First-principles data

MACE-MPA-0 (machine-learned potential) gives K2PtH4 (I4/mmm) a bulk modulus of 20 GPa. GGA-PBEsol gives In3GaAs4 (P3m1) a bulk modulus of 58 GPa.